{"formula": "Hg3SeS2", "sg": "Cc", "case": "(021) surface", "xc": "r²SCAN+rVV10", "surface energy σ [J/m²]": 0.5}